Crystal & Space group & System & Method & Remark & Result \\
\hline
one Br_Si substitutional defect at 5.1 Å depth under the C49-TiSi$_2$(021) surface with Si termination & - & lattice constants in the order a < c < b & rev-vdW-DF2 & this method missed its lab check on pure metals; the real surface would probably be partly covered by its own adatoms & substitutional formation energy E$_f$ (μ_Br from gaseous HBr minus 1/2 H$_2$, μ_Si from bulk solid Si) 2.58 eV \\
amorphous In-Ga oxide (In:Ga = 1:2) & - & O atom (bonded to 2 In and 1 Ga; 3.99 Å from the defect) at interstitial H (charge +1; as a hydroxyl; nearest metals Ga at 2.3 Å, Ga at 2.7 Å, In at 2.7 Å, Ga at 2.8 Å and Ga at 2.9 Å) & r²SCAN & such values missed their lab check; a learned potential made the glass; includes a lasting rearrangement of the glass & ¹⁷O quadrupolar coupling constant C_Q 4.61 MHz; quadrupolar asymmetry 0.13 \\
P on C's site with added H near the interface of SiO2 on 4H-SiC(11-20) & - & 2.1 Å into the 4H-SiC from interface 1 & HISS & one site in one model; includes a wider rearrangement of the stack; not checked against measurements & binding energy relative to an isolated H atom (positive if bound) with the Fermi level at the 4H-SiC valence band maximum 3.55 eV \\
solution-phase process Si(OH)(CH$_3$)$_2$(OSi(OH)$_3$) + H$_2$O$_2$ → Si(OH)(CH$_3$)$_2$(OOH) + Si(OH)$_4$ (solvent: water) & - & pure water as a continuum only, non-dissociated solutes at 1 mol/L & ωB97M-V/C-PCM//B3LYP-D4 & checked against only a few measurements & free-energy change ΔG from reactants to products at 25 °C 19.4 kJ mol⁻¹ \\
monoclinic HfO$_2$ & P2$_1$/c & Ti$_{\mathrm{Hf}}$–N$_{\mathrm{i}}$, net magnetization 0 μB (q = +1), 1 μB (q = 0), metastable geometry for q = 0 & HISS & one charge is never the lowest (negative U); this method missed its lab check & E(+/0) - E$_{VBM}$ 3.77 eV; E$_{CBM}$ - E(+/0) 2.81 eV \\
amorphous ternary oxide containing gallium and zinc in a mole ratio of 1 to 5 & - & O atom (bonded to 4 Zn; 3.88 Å from the defect) at an O vacancy (charge +2; the missing O was bonded to 4 Zn; nearest metals Zn at 2.3 Å, Zn at 2.4 Å, Zn at 2.6 Å, Zn at 3.3 Å and Zn at 3.4 Å) & HSE06 on r2SCAN geometries & such values missed their lab check; a learned potential made the glass & ¹⁷O quadrupolar coupling constant C_Q -3.07 MHz \\
homogeneous gas reaction in which AlH(CH$_3$)$_2$ and TiCl$_4$ swap ligands to yield AlH(CH$_3$)Cl and Ti(CH$_3$)Cl$_3$ & - & - & ωB97X-D3(BJ) & - & ΔS$_r$(T = 298 K, P = 1 bar) 12.7 J/(mol K); ΔZPE_rxn 0.0 kJ mol⁻¹ \\
Al(CH$_3$)Cl$_2$ adsorbed on the Al/Ru-terminated RuAl(110) surface & - & - & RPBE//rev-vdW-DF2 & the same calculation in rev-vdW-DF2 missed its lab check & adsorption energy E$_{ads}$ (negative = bound) -1.07 eV; E$_f$ (vs. Al(s), CH$_4$(g), HCl(g), H$_2$(g)) -2.49 eV \\
rhombohedral Bi$_2$Te$_3$ & - & N$_{\mathrm{Te}}$, 6c site, 3 Bi and 2 Te neighbors at an average distance of 3.36 Å & r2SCAN+rVV10 & - & nearest-neighbour N–Bi distance, charge state -1 2.24 Å; magnitude of the N displacement from its lattice site for defect charge -1 0.96 Å \\
SiHCl$_3$* → SiCl$_3$* + H* on Co/Si-terminated CoSi(100) with 1.3 iPr-amd per nm² & - & 1.56 nm² cell, iPr-amd: N,N'-diisopropylacetamidinate & r2SCAN+rVV10//rev-vdW-DF2 & the same calculation in rev-vdW-DF2 missed its lab check on clean surfaces' barriers; the slab's lower magnetic state isn't used & activation energy from the adsorbed reactant 0.48 eV \\
amorphous phase of In-Ga-Zn-O with 10:1:1 cation stoichiometry & - & O atom (bonded to 1 In and 3 Zn; 3.42 Å from the defect) at interstitial H (charge -1; as a hydroxyl; nearest metals In at 2.3 Å, Zn at 2.4 Å, In at 2.5 Å, In at 2.7 Å and In at 2.9 Å) & r²SCAN & such values missed their lab check; a learned potential made the glass; it may ionize in a larger cell; metals trap two of the electrons, and in HSE06 such forms are almost never as stable as charge +1; includes a lasting rearrangement of the glass & ¹⁷O quadrupolar coupling constant C_Q -1.97 MHz; quadrupolar asymmetry 0.78 \\
hexagonal La2O3 & P-3m1 & Si on La's site, charge 0, spin 1/2, about Cs symmetry & DD-PBE0 on HSE06 geometries & this charge is never the stable one; probably depends on the cell's size & sum of La atomic spin populations 0.54 electrons; sum of O atomic spin populations 0.45 electrons; sum of Si atomic spin populations 0.00 electrons \\
gaseous InH(NMe3) & - & name: hydrido(trimethylamine)indium & binary-encounter-Bethe (BEB) theory on G0W0 levels//ωB97X-D3(BJ) & not checked against measurements & electron-impact total ionization cross section (TICS) at 8 eV 0.481 Å²; electron-impact total ionization cross section (TICS) at 10 eV 1.41 Å²; electron-impact total ionization cross section (TICS) at 12 eV 2.41 Å²; electron-impact total ionization cross section (TICS) at 15 eV 4.13 Å²; electron-impact total ionization cross section (TICS) at 20 eV 7.57 Å²; electron-impact total ionization cross section (TICS) at 30 eV 12.5 Å² \\
RhSi & Pnma & diffusion of interstitial iridium, lattice parameters b < a < c & RPBE on r2SCAN geometries & not checked against measurements & activation energy for migration in the [010] direction 1.22 eV; migration energy for three-dimensional diffusion 2.18 eV; formation energy of the highest transition state for Ir migration, referenced to bulk Ir 3.88 eV; true interstitial energy above the ground-state configuration on a host lattice site 0.24 eV; migration barrier for purely interstitial diffusion, without occupying a host lattice site 1.73 eV \\
2×1-reconstructed Ge(001), otherwise H-terminated & - & reaction PHC(CH3)3* → PH2* + CH2C(CH3)2(g) (β-hydride elimination; the group's β H atom goes to the P atom that bore the alkyl) at the two atoms of one dimer (Ge-PHC(CH3)3 and Ge-H), periodic surface cell, 2.56 nm² & HSE06-D3(BJ)//r2SCAN+rVV10 & not checked against measurements & net reaction energy to the desorbed, separated products 1.32 eV; ΔE$_{rxn}$ (adsorbed products, before desorption) 1.05 eV; desorption energy of the gas-phase product 0.27 eV \\
amorphous InGaZnO$_4$ slab bearing 6.9 OH per square nanometer of surface & - & band of the Ga-O stretch of O bonded to Ga and Mo (mixed with the Mo-O stretch of O bonded to Ga and Mo; the higher in wavenumber of 2 such; one mode per cell) at the reacting site after the step O-H* + O-MoO2Cl* → (O)2MoO2* + HCl (earlier: MoO2Cl2 binds at O-H and loses Cl as HCl), supercell cross-section 1.2 nm² & r2SCAN+rVV10 & one small patch, and a learned potential made the glass; the product may have lower forms & d$_{avg}$ of the bonds involved in the stretching mode 1.824 Å; axial component of the bond's Cartesian interatomic force constant 13.6 eV/Å²; proportion of the band due to the named motion 70 % \\
adsorbed SiH$_2$Cl$_2$ on the Ni-terminated δ-phase Ni$_2$Si(100) slab (lattice parameters b < a < c) with a preadsorbed Si coverage of 13.4 nm⁻² & - & cell cross-section 1.05 nm^2 & r2SCAN+rVV10//rev-vdW-DF2 & the same calculation in rev-vdW-DF2 missed its lab check on clean surfaces & adsorption energy E$_{ads}$ (negative = bound) -0.43 eV \\
As dangling bond (backed by two Ga and one As) with added OH near the interface of Al2O3 on As-terminated GaAs(001) & - & 1.2 Å from interface 2 on the GaAs side, bottom As-terminated GaAs(001) surface in contact with Al$_2$O$_3$ & HSE & one site in one model; one charge is only metastable; a lower structure may be missing; the passivant also bonds to other atoms; the passivant doesn't stay bonded at the defect; the defect moves or rebonds away from this site; a nearby site is lower; a lower state of another sort isn't counted; its depth differs with its charge; this method missed its lab check & trap energy E$_T$ − E$_V$ for the -1/-2 transition, with respect to the GaAs valence band -1.11 eV \\
amorphous Ga-Zn oxide (Ga:Zn = 2:1) & - & H atom (neighbours Ga at 1.61 Å (which has 3 O), Ga at 1.95 Å (4 O); nearest O at 2.58 and 2.63 Å) at an O vacancy holding one H (charge +1; as H on metal; the missing O was bonded to 3 Ga; nearest metals Ga at 1.7 Å, Ga at 2.1 Å, Ga at 3.0 Å, Ga at 3.0 Å and Zn at 3.1 Å) & HSE06 on r2SCAN geometries & such values missed their lab check, which had only other elements; a learned potential made the glass & ²H quadrupolar coupling constant (C_Q) 0.067 MHz; quadrupolar asymmetry 0.31 \\
NbAl3 & I4/mmm & Mo migration by the vacancy mechanism, starting from Mo on Al's site and a vacancy of Al, whose lowest pair has Mo moved to Nb's site & r²SCAN & not checked against measurements; an upper bound; activation energies built on it missed their lab check & activation energy for migration within the (001) plane 1.82 eV; E$_m$ (3D), upper bound 2.07 eV; peak energy of the highest impurity–vacancy exchange step, measured from the most strongly bound impurity–vacancy pair 1.47 eV \\
4H-SiC & - & Mg$_{\mathrm{Si}}$–O$_{\mathrm{C}}$, 4H, q = -1, Cs symmetry & HSE06 at r2SCAN's lattice & - & average O–Si bond length over 2 bonds to the defect O 1.750 Å \\
amorphous ternary oxide containing indium and zinc in a mole ratio of 1 to 1 & - & O atom (bonded to 2 In and 2 Zn; 2.62 Å from the defect) at an O vacancy with one H 3.4 Å away (charge -1; as H on metal; the missing O was bonded to 3 In and 1 Zn; the metals nearest to the vacant site are Zn at 1.6 Å, In at 1.9 Å, In at 1.9 Å, In at 2.8 Å and In at 3.4 Å) & r²SCAN & not checked against measurements; a learned potential made the glass; it may ionize in a larger cell; metals trap two of the electrons, and in HSE06 such forms are almost never as stable as charge +1; without the cell's charged background, about 0.2 eV higher per unit of positive charge; with the core hole its sign may differ & O 1s binding energy shift without final-state effects, relative to the O average in the defect-free film 0.26 eV; O 1s binding energy shift without final-state effects, relative to the same atom in the absence of the defect 0.06 eV \\
Rh(100) slab with adsorbed Al(acac)(CH$_3$) & - & acac: acetylacetonate & r2SCAN+rVV10//rev-vdW-DF2 & the same calculation in rev-vdW-DF2 missed its lab check & E$_f$ (vs. Al(s), CH$_4$(g), H$_2$O(g), H$_2$(g)) 1.53 eV \\
Si-I & - & Au$_{\mathrm{Si}}$–Se$_{\mathrm{Si}}$, charge 0, spin 1/2, about Cs symmetry, nucleus: Si with 3 Si at 2.32 to 2.33 Å and 1 Au at 2.35 Å, 2.35 Å from the atom with the most spin & DD-PBE0 on HSE06 geometries & sensitive to the k-mesh & site spin magnetisation (Voronoi-cell integration) 0.015 electrons \\